Relaxed structures from a DFT study of Cd on Zn's site at the Te core of the 30° Shockley partial in ZnTe (F-43m)

They can include metastable forms and reference structures, such as a clean host or a free molecule. Learned potentials proposed many of the starting structures, and made any amorphous part.

Carriers that the clean core traps (288 Te and 288 Zn atoms, charge -1, net moment 1 μB), relaxed in r2SCAN:
576
Lattice="23.1802 -21.2111 1.0321 21.8721 21.2111 -1.1864 0 0 17.2967" pbc="T T T"
Te 11.876 10.112 -0.565
Zn 14.383 10.988 -0.451
Zn 29.391 11.076 -0.534
Te 29.39 13.698 -0.494
Te 16.929 6.585 -0.39
Te 24.455 6.618 -0.354
Zn 19.425 7.471 -0.353
Zn 26.933 7.522 -0.416
Te 19.411 10.125 -0.381
Te 26.909 10.159 -0.434
Zn 21.908 11.017 -0.377
Te 14.414 13.655 -0.44
Te 21.921 13.665 -0.351
Zn 16.925 14.532 -0.363
Zn 24.42 14.566 -0.384
Zn 24.525 3.976 -0.271
Te 24.459 17.209 -0.309
Zn 19.502 18.09 -0.261
Zn 22.231 0.437 -0.079
Zn 29.67 0.503 -0.112
Zn 14.736 0.343 -0.001
Zn 19.9 -3.097 0.106
Zn 27.43 -3.103 0.146
Te 17.427 -3.984 0.17
Te 32.586 -3.901 0.278
Te 15.007 -7.518 0.354
Zn 32.566 -6.586 0.372
Zn 12.474 -3.079 0.354
Zn 10.017 -6.627 0.589
Te 10.001 -4.022 0.642
Te 40.167 -4.023 0.747
Zn 35.124 -3.054 0.689
Zn 5.09 -3.088 0.811
Te 42.831 -0.463 0.903
Te 5.179 -0.441 0.932
Te 35.249 -0.4 1.049
Zn 40.371 0.448 0.959
Zn 2.734 0.459 1.032
Te 40.55 3.093 1.187
Zn 5.516 3.974 1.28
Zn 35.644 4.08 1.38
Te 35.67 6.7 1.42
Zn 8.107 7.468 1.485
Te 10.688 2.974 1.567
Te 33.159 3.262 1.625
Zn 30.652 7.596 1.6
Te 30.648 10.214 1.613
Zn 13.171 3.899 1.72
Te 13.152 6.573 1.673
Te 28.195 6.644 1.739
Te 15.649 10.118 1.723
Zn 25.657 11.042 1.736
Zn 28.155 14.586 1.686
Zn 28.245 4.006 1.833
Te 20.701 6.606 1.819
Zn 15.652 7.454 1.758
Zn 23.19 7.496 1.807
Te 23.166 10.141 1.782
Zn 18.151 11 1.778
Te 18.173 13.656 1.801
Te 25.66 13.681 1.767
Zn 20.677 14.548 1.817
Te 18.287 3.071 1.878
Te 25.787 3.088 1.899
Zn 20.768 3.957 1.9
Te 20.728 17.198 1.893
Zn 23.235 18.106 1.868
Zn 11.171 0.301 1.982
Te 23.497 -0.454 2.098
Te 30.889 -0.452 2.069
Zn 18.501 0.429 2.096
Zn 25.96 0.447 2.071
Te 16.052 -0.471 2.168
Te 26.153 -18.103 2.287
Zn 21.179 -17.214 2.316
Te 21.172 -3.979 2.277
Te 28.721 -3.977 2.334
Zn 16.168 -3.106 2.337
Zn 23.655 -3.098 2.262
Te 21.25 -14.568 2.394
Te 28.754 -14.575 2.406
Zn 23.756 -13.683 2.376
Te 23.774 -11.032 2.398
Zn 26.28 -10.158 2.417
Zn 18.78 -10.142 2.436
Te 18.751 -7.504 2.412
Te 26.266 -7.503 2.381
Zn 21.238 -6.623 2.364
Zn 28.771 -6.637 2.432
Zn 31.224 -3.091 2.377
Zn 33.191 0.739 2.366
Zn 16.295 -13.654 2.487
Te 31.302 -11.067 2.506
Te 16.287 -11.024 2.516
Zn 13.756 -6.645 2.532
Te 13.717 -4.029 2.484
Zn 33.808 -10.186 2.61
Te 33.824 -7.505 2.556
Zn 11.28 -10.142 2.68
Te 11.267 -7.524 2.723
Zn 36.344 -6.665 2.747
Te 36.406 -4.002 2.819
Zn 8.807 -3.099 2.848
Te 6.304 -3.996 2.948
Zn 38.938 -3.131 2.919
Te 8.86 -0.474 3.084
Te 39.145 -0.478 3.109
Zn 6.438 0.481 3.087
Zn 44.071 0.452 3.084
Te 1.478 -0.449 3.18
Zn 36.695 0.423 3.159
Te 6.776 3.11 3.446
Zn 39.332 4 3.365
Te 36.851 3.083 3.478
Zn 9.366 3.92 3.641
Zn 34.421 7.586 3.597
Te 9.352 6.591 3.671
Zn 31.919 4.184 3.778
Te 31.909 6.78 3.756
Zn 11.873 7.441 3.817
Te 11.88 10.123 3.762
Zn 29.393 11.075 3.795
Te 29.39 13.699 3.834
Te 14.508 3.05 3.938
Te 16.933 6.595 3.938
Zn 26.935 7.526 3.904
Te 19.412 10.129 3.944
Te 26.91 10.162 3.89
Zn 14.387 10.994 3.877
Zn 21.909 11.019 3.947
Te 14.415 13.659 3.886
Zn 24.42 14.568 3.94
Te 29.517 3.108 3.975
Zn 16.995 3.939 4.022
Te 24.456 6.619 3.97
Zn 19.428 7.477 3.975
Te 21.921 13.667 3.973
Zn 16.926 14.533 3.966
Te 24.458 17.21 4.013
Te 22.051 3.08 4.077
Zn 24.523 3.976 4.051
Zn 19.502 18.09 4.069
Zn 22.239 0.439 4.248
Zn 29.646 0.45 4.227
Te 12.355 -0.497 4.311
Te 19.777 -0.455 4.271
Te 27.198 -0.453 4.262
Zn 14.789 0.423 4.319
Te 24.932 -3.979 4.441
Zn 19.907 -3.097 4.432
Te 22.403 -18.11 4.469
Zn 24.922 -17.215 4.457
Te 24.998 -14.562 4.535
Te 22.5 -7.504 4.53
Zn 24.995 -6.628 4.532
Te 17.438 -3.989 4.499
Zn 27.424 -3.096 4.467
Te 17.518 -14.569 4.63
Zn 20.015 -13.678 4.565
Zn 27.518 -13.693 4.571
Te 20.024 -11.034 4.592
Te 27.541 -11.031 4.586
Zn 22.521 -10.151 4.56
Te 30.063 -7.496 4.608
Zn 17.494 -6.624 4.579
Te 32.597 -3.899 4.581
Zn 12.456 -3.106 4.636
Zn 30.059 -10.172 4.662
Zn 15.039 -10.144 4.692
Te 15.015 -7.52 4.684
Zn 32.569 -6.585 4.689
Te 12.54 -11.004 4.826
Zn 10.021 -6.643 4.909
Te 10.003 -4.03 4.981
Zn 35.149 -3.119 4.976
Zn 33.153 0.738 5.035
Te 40.167 -4.022 5.082
Zn 5.09 -3.089 5.13
Te 42.829 -0.463 5.241
Te 5.186 -0.442 5.24
Te 35.451 -0.476 5.326
Zn 40.368 0.447 5.299
Zn 2.739 0.46 5.349
Zn 10.044 0.302 5.407
Te 40.549 3.094 5.512
Zn 5.531 3.97 5.621
Zn 35.661 4.075 5.64
Te 35.675 6.695 5.727
Te 10.585 2.966 5.809
Zn 8.116 7.45 5.843
Te 33.183 3.238 5.871
Zn 30.652 7.6 5.938
Te 30.649 10.218 5.949
Te 13.126 6.521 5.999
Te 15.64 10.101 6.048
Zn 28.146 14.58 6.014
Zn 13.134 3.817 6.053
Zn 28.247 4.008 6.108
Te 20.704 6.607 6.144
Te 28.195 6.648 6.062
Zn 15.627 7.43 6.085
Zn 23.191 7.496 6.13
Te 23.164 10.141 6.107
Zn 18.143 10.991 6.104
Zn 25.655 11.037 6.061
Te 18.171 13.649 6.127
Te 25.654 13.675 6.092
Zn 20.676 14.545 6.143
Te 18.294 3.072 6.208
Te 25.789 3.09 6.221
Zn 20.774 3.958 6.226
Te 20.731 17.196 6.22
Zn 23.24 18.105 6.193
Te 31.08 -0.38 6.342
Te 23.496 -0.452 6.433
Zn 18.506 0.428 6.414
Zn 25.957 0.45 6.407
Te 16.057 -0.464 6.484
Te 26.162 -18.103 6.612
Zn 21.178 -17.213 6.641
Te 21.175 -3.978 6.605
Te 28.748 -3.952 6.645
Zn 16.157 -3.104 6.648
Zn 23.658 -3.097 6.588
Te 21.25 -14.566 6.717
Te 28.759 -14.579 6.738
Zn 23.756 -13.679 6.699
Te 23.777 -11.027 6.721
Zn 26.283 -10.149 6.739
Te 18.752 -7.504 6.74
Te 26.277 -7.492 6.702
Zn 21.24 -6.622 6.689
Zn 28.783 -6.616 6.747
Zn 31.242 -3.027 6.657
Zn 16.299 -13.655 6.804
Te 31.304 -11.077 6.842
Te 16.29 -11.025 6.841
Zn 18.782 -10.142 6.76
Zn 13.754 -6.627 6.847
Te 13.702 -4.011 6.8
Zn 33.805 -10.183 6.936
Te 33.821 -7.502 6.879
Zn 11.28 -10.135 7.006
Te 11.268 -7.517 7.053
Zn 36.343 -6.671 7.076
Te 36.397 -4.006 7.154
Zn 8.767 -3.062 7.153
Zn 38.927 -3.128 7.248
Te 6.286 -4.008 7.273
Te 39.105 -0.466 7.45
Zn 6.476 0.393 7.41
Zn 44.082 0.451 7.412
Te 8.87 -0.508 7.544
Te 1.49 -0.45 7.504
Zn 36.667 0.506 7.5
Zn 39.342 4.008 7.688
Te 6.76 3.057 7.784
Te 36.84 3.13 7.794
Zn 34.427 7.57 7.906
Zn 9.351 3.789 7.986
Zn 31.914 4.091 8.041
Te 9.361 6.51 8.013
Te 31.93 6.711 8.065
Zn 11.86 7.429 8.134
Te 11.875 10.113 8.082
Zn 29.391 11.077 8.124
Zn 26.934 7.523 8.227
Te 26.91 10.16 8.215
Zn 14.383 10.987 8.2
Te 14.413 13.655 8.213
Te 29.39 13.699 8.16
Te 14.492 3.011 8.266
Te 29.499 3.123 8.286
Zn 16.968 3.927 8.338
Te 16.929 6.587 8.26
Te 24.455 6.621 8.296
Zn 19.424 7.472 8.296
Te 19.41 10.126 8.269
Zn 21.908 11.018 8.272
Te 21.921 13.666 8.299
Zn 16.924 14.532 8.289
Zn 24.42 14.567 8.266
Te 24.459 17.21 8.342
Te 22.053 3.081 8.403
Zn 24.525 3.979 8.372
Zn 19.5 18.09 8.392
Te 12.338 -0.55 8.506
Zn 29.726 0.497 8.458
Te 19.768 -0.453 8.599
Te 27.272 -0.445 8.564
Zn 14.735 0.344 8.648
Zn 22.231 0.438 8.576
Te 22.403 -18.109 8.793
Zn 24.922 -17.215 8.778
Te 17.428 -3.983 8.819
Te 24.948 -3.971 8.763
Zn 19.901 -3.096 8.755
Zn 27.444 -3.095 8.78
Te 24.995 -14.561 8.857
Zn 20.019 -13.675 8.889
Zn 27.512 -13.687 8.892
Te 20.028 -11.031 8.916
Te 27.539 -11.025 8.908
Zn 22.526 -10.147 8.884
Te 22.507 -7.499 8.854
Te 30.06 -7.486 8.929
Zn 17.489 -6.619 8.902
Zn 25.004 -6.623 8.854
Te 32.578 -3.895 8.895
Te 17.52 -14.563 8.953
Zn 30.054 -10.158 8.98
Zn 15.035 -10.144 9.011
Te 15.008 -7.517 9.002
Zn 32.566 -6.585 9.011
Zn 12.474 -3.078 9.003
Te 12.539 -11.018 9.145
Zn 10.017 -6.626 9.239
Te 10.001 -4.021 9.292
Zn 35.115 -3.139 9.308
Te 40.163 -4.02 9.405
Zn 5.09 -3.088 9.461
Te 35.377 -0.457 9.635
Te 42.823 -0.463 9.563
Te 5.178 -0.44 9.582
Zn 40.362 0.449 9.624
Zn 2.732 0.459 9.685
Te 40.547 3.095 9.837
Zn 5.515 3.974 9.929
Zn 35.688 4.091 9.985
Te 35.674 6.705 10.056
Zn 8.106 7.468 10.133
Zn 33.173 0.729 10.159
Te 10.688 2.974 10.215
Te 33.178 3.287 10.226
Zn 30.667 7.572 10.242
Te 13.151 6.574 10.322
Te 30.654 10.195 10.263
Zn 28.155 14.586 10.337
Zn 13.171 3.899 10.369
Zn 28.242 4.011 10.445
Te 28.199 6.645 10.384
Zn 15.652 7.455 10.408
Te 15.648 10.12 10.374
Te 23.165 10.142 10.431
Zn 18.15 11.001 10.427
Zn 25.656 11.041 10.385
Te 25.66 13.68 10.416
Te 18.286 3.071 10.526
Te 25.791 3.086 10.542
Zn 20.768 3.958 10.547
Te 20.701 6.607 10.468
Zn 23.189 7.497 10.455
Te 18.172 13.658 10.452
Zn 20.676 14.548 10.467
Te 20.726 17.198 10.545
Zn 23.234 18.106 10.518
Zn 11.17 0.301 10.631
Te 23.518 -0.45 10.744
Te 30.964 -0.438 10.71
Zn 18.498 0.429 10.746
Zn 25.988 0.447 10.704
Te 16.051 -0.472 10.817
Te 26.152 -18.102 10.937
Te 21.179 -3.976 10.924
Zn 23.663 -3.095 10.908
Zn 21.18 -17.213 10.966
Te 21.25 -14.566 11.042
Zn 23.757 -13.68 11.024
Te 23.777 -11.028 11.046
Te 26.274 -7.496 11.028
Zn 21.242 -6.62 11.011
Te 28.74 -3.964 10.976
Zn 16.168 -3.107 10.986
Zn 31.252 -3.107 11.016
Te 28.753 -14.575 11.055
Zn 16.304 -13.651 11.128
Zn 26.283 -10.153 11.065
Zn 18.782 -10.14 11.083
Te 18.754 -7.502 11.06
Zn 28.78 -6.63 11.078
Te 13.716 -4.031 11.132
Te 31.301 -11.066 11.154
Te 16.289 -11.022 11.163
Te 33.82 -7.502 11.201
Zn 13.756 -6.648 11.18
Zn 33.807 -10.186 11.257
Zn 11.281 -10.148 11.326
Te 11.267 -7.529 11.372
Zn 36.34 -6.668 11.401
Te 36.389 -3.998 11.478
Zn 8.807 -3.099 11.497
Te 6.305 -3.997 11.598
Zn 38.924 -3.13 11.571
Te 8.86 -0.475 11.733
Zn 6.44 0.482 11.736
Zn 44.065 0.452 11.741
Te 39.091 -0.467 11.772
Te 1.473 -0.449 11.832
Zn 36.656 0.497 11.825
Zn 39.345 4.009 12.016
Te 6.776 3.111 12.094
Te 36.84 3.123 12.129
Zn 34.428 7.574 12.243
Zn 9.366 3.921 12.289
Te 9.352 6.592 12.319
Zn 31.894 4.119 12.416
Te 31.925 6.727 12.4
Te 11.879 10.126 12.41
Zn 29.397 11.065 12.441
Zn 11.873 7.442 12.465
Te 26.911 10.159 12.537
Zn 14.385 10.998 12.527
Te 14.41 13.667 12.541
Te 29.392 13.691 12.482
Te 14.508 3.05 12.586
Te 29.491 3.121 12.622
Te 16.933 6.594 12.587
Te 24.458 6.618 12.617
Zn 19.428 7.476 12.623
Zn 26.936 7.523 12.551
Te 19.412 10.128 12.592
Zn 21.909 11.019 12.596
Te 21.922 13.666 12.621
Zn 16.923 14.537 12.615
Zn 24.42 14.567 12.588
Te 22.052 3.08 12.723
Zn 16.995 3.939 12.67
Zn 24.524 3.976 12.695
Te 24.46 17.21 12.661
Zn 19.496 18.092 12.718
Te 19.781 -0.455 12.915
Te 27.24 -0.452 12.899
Zn 22.244 0.438 12.889
Zn 29.677 0.498 12.855
Te 12.355 -0.499 12.96
Zn 14.788 0.422 12.967
Te 22.399 -18.11 13.121
Zn 24.92 -17.215 13.106
Te 17.438 -3.991 13.147
Te 24.942 -3.974 13.088
Zn 19.908 -3.097 13.078
Zn 27.438 -3.102 13.113
Te 24.996 -14.562 13.183
Zn 20.017 -13.675 13.213
Zn 27.517 -13.694 13.219
Te 20.025 -11.031 13.24
Te 27.539 -11.032 13.234
Zn 22.523 -10.149 13.208
Te 22.503 -7.501 13.178
Zn 17.493 -6.625 13.226
Zn 25 -6.626 13.179
Te 32.581 -3.911 13.242
Te 17.517 -14.563 13.279
Zn 30.057 -10.176 13.31
Zn 15.037 -10.15 13.339
Te 15.014 -7.525 13.331
Te 30.059 -7.499 13.258
Zn 32.566 -6.602 13.342
Zn 12.456 -3.108 13.284
Te 12.538 -11.016 13.473
Zn 10.022 -6.647 13.557
Te 10.003 -4.034 13.629
Zn 35.12 -3.132 13.643
Te 40.157 -4.016 13.732
Zn 5.091 -3.088 13.778
Te 42.804 -0.46 13.891
Te 5.187 -0.441 13.888
Te 35.366 -0.452 13.974
Zn 40.336 0.448 13.962
Zn 2.741 0.461 13.996
Zn 10.045 0.302 14.056
Te 40.539 3.094 14.167
Zn 5.532 3.97 14.269
Zn 35.686 4.086 14.327
Te 35.673 6.701 14.387
Zn 33.165 0.727 14.539
Te 10.585 2.966 14.457
Zn 8.116 7.45 14.492
Te 33.174 3.286 14.57
Te 13.126 6.521 14.647
Zn 30.663 7.577 14.585
Te 30.653 10.199 14.591
Zn 13.135 3.817 14.702
Te 28.196 6.648 14.71
Zn 15.627 7.43 14.733
Te 15.64 10.101 14.695
Zn 25.655 11.036 14.708
Te 25.654 13.673 14.739
Zn 28.146 14.579 14.658
Zn 28.234 4.015 14.785
Te 20.704 6.606 14.791
Zn 23.192 7.494 14.778
Te 23.164 10.139 14.754
Zn 18.143 10.991 14.751
Te 18.172 13.649 14.772
Zn 20.676 14.545 14.789
Zn 23.24 18.105 14.839
Te 18.295 3.071 14.854
Te 25.784 3.086 14.868
Zn 20.775 3.957 14.873
Te 20.732 17.195 14.864
Te 30.953 -0.445 15.05
Zn 25.964 0.446 15.043
Te 16.058 -0.465 15.131
Te 23.501 -0.453 15.071
Zn 18.507 0.427 15.058
Zn 23.659 -3.098 15.235
Te 26.163 -18.102 15.259
Zn 21.174 -17.214 15.292
Zn 23.754 -13.681 15.348
Zn 21.24 -6.622 15.337
Te 21.176 -3.979 15.251
Te 28.734 -3.967 15.305
Zn 16.156 -3.105 15.295
Te 21.246 -14.567 15.367
Te 28.759 -14.579 15.386
Te 23.774 -11.029 15.37
Zn 26.28 -10.154 15.388
Zn 18.781 -10.142 15.409
Te 18.752 -7.504 15.388
Te 26.271 -7.498 15.352
Zn 28.777 -6.632 15.402
Te 13.702 -4.014 15.448
Zn 31.247 -3.115 15.361
Zn 16.302 -13.653 15.458
Te 31.304 -11.077 15.491
Te 16.288 -11.025 15.49
Te 33.82 -7.503 15.533
Zn 13.753 -6.63 15.494
Zn 33.805 -10.184 15.586
Zn 11.281 -10.142 15.655
Te 11.268 -7.523 15.7
Zn 36.336 -6.654 15.731
Te 36.378 -3.984 15.819
Zn 8.767 -3.063 15.8
Te 6.286 -4.009 15.92
Zn 38.914 -3.122 15.898
Te 39.057 -0.46 16.107
Te 1.49 -0.45 16.148
Zn 6.478 0.393 16.057
Zn 44.082 0.451 16.052
Te 8.871 -0.509 16.192
Zn 36.605 0.497 16.224
Zn 39.331 4.006 16.346
Te 6.761 3.057 16.431
Te 36.828 3.128 16.475
Zn 9.352 3.789 16.634
Zn 34.423 7.57 16.576
Te 9.361 6.51 16.662
Te 31.923 6.715 16.732
Zn 31.899 4.097 16.78
Zn 11.861 7.428 16.783
Te 14.493 3.011 16.913
Te 29.484 3.122 16.95
Zn 16.969 3.925 16.985
Te 22.053 3.079 17.051
Te 12.339 -0.55 17.154
Te 19.767 -0.454 17.243
Te 27.228 -0.454 17.223
Te 22.404 -18.11 17.439
Zn 24.922 -17.215 17.424
Te 24.936 -3.978 17.413
Te 24.995 -14.562 17.505
Zn 20.015 -13.678 17.539
Zn 27.512 -13.689 17.54
Zn 22.523 -10.151 17.533
Te 22.502 -7.504 17.503
Zn 24.998 -6.629 17.505
Te 17.515 -14.565 17.607
Te 20.025 -11.033 17.565
Te 27.538 -11.028 17.556
Zn 30.053 -10.161 17.63
Te 30.058 -7.49 17.582
Zn 17.488 -6.62 17.551
Zn 15.034 -10.144 17.663
Te 12.537 -11.018 17.797
